Computed values

Q: What does RPBE//rev-vdW-DF2 give for the reaction CH3CH* → CH2CH* + H* on Rh(100)?
A: The activation energy from the adsorbed reactant is 0.60 eV.

Q: What does r2SCAN+rVV10//rev-vdW-DF2 give for the loss of one O atom from adsorbed MoO2Br2 to the Mo(110) surface, leaving MoOBr2* and O*, at a CO precoverage of 10.7 per nm² (1.12 nm² surface supercell) (remark: the same calculation in rev-vdW-DF2 missed its lab check on clean surfaces' barriers; it may split as it lands; the saddle has no imaginary mode on a rigid slab; further bonds break past the saddle)?
A: The activation energy from the adsorbed reactant is 0.71 eV.

Q: What does optB88-vdW//rev-vdW-DF2 give for the reaction Ir(CH2CHCHCH2)(Cp)* → Ir(cyclo[CCHCHCHCH])(CH2CHCHCH2)* + H* on Ir(111) precovered with 1.9 (Cp) per nm² (1.61 nm² cell) (remark: the same calculation in rev-vdW-DF2 missed its lab check on clean surfaces' barriers; the layer has a lower arrangement that the search missed)?
A: The activation energy from the adsorbed reactant is 0.46 eV.